Computed values

According to DFT (r2SCAN), a silicon-for-carbon substitution (Si_C) (site 2 of 2) in rhombohedral TiMoC2 (space group R3m) (Si doping level: 3.85%) has a density of states within about 0.4 eV of the Fermi level of 0.103 states/eV per atom.
According to OFR2, tetragonal LaRuIrP2 (space group I-4m2) has a density of states within about 0.4 eV of the Fermi level of 0.472 states/eV per atom.
At the DFT-PBEsol level, neutral zinc on the magnesium site (Zn_Mg) (12-fold site) in monoclinic SrMg8Zn4 (space group C2/m) (26-site supercell) (remark: doubtful) shows a density of states within about 0.4 eV of the Fermi level of 0.380 states/eV per atom.
According to WC, tetragonal Zr2Ni2Au (space group P4/mbm) has a density of states within about 0.4 eV of the Fermi level of 0.719 states/eV per atom.
According to LAK, cubic Ca3NTe (space group Pm-3m) has a density of states within about 0.4 eV of the Fermi level of 0.311 states/eV per atom.
According to r²SCAN-L, Mg10NiRh7Bi2 (space group I4/mmm) (far pair) has a density of states within about 0.4 eV of the Fermi level of 0.491 states/eV per atom.
At the DFT (r2SCAN) level, a tungsten-for-niobium substitution (W_Nb) in rhombohedral Ti3NbN (space group R-3m) (1 out of 7) shows a density of states within about 0.4 eV of the Fermi level of 0.590 states/eV per atom.
According to hybrid DFT (HSE06), neutral platinum on the palladium site (Pt_Pd) in orthorhombic PtPdAl (space group Pnma) (24-site supercell) has a density of states within about 0.4 eV of the Fermi level of 0.269 states/eV per atom.
At the optB88-vdW level, a neutral antimony vacancy (V_Sb) (site 1 of 3) in tetragonal Sr2AgCu3Sb4 (space group P-4m2) (30-site supercell) shows a density of states within about 0.4 eV of the Fermi level of 0.310 states/eV per atom.
At the r²SCAN-L level, tetragonal Ag5Al3 (space group P-4m2) shows a density of states within about 0.4 eV of the Fermi level of 0.275 states/eV per atom.
At the DFT (r2SCAN) level, a neutral Y vacancy in YRh2GaSi (space group P4/nmm) (30-atom cell) shows a density of states within about 0.4 eV of the Fermi level of 0.471 states/eV per atom.
At the r²SCAN+SOC level, neutral arsenic on the scandium site (As_Sc) (next to 4 As and 2 Se) in tetragonal Sc2AsSe (space group P4/mmm) (32-site supercell) shows a density of states within about 0.4 eV of the Fermi level of 0.422 states/eV per atom.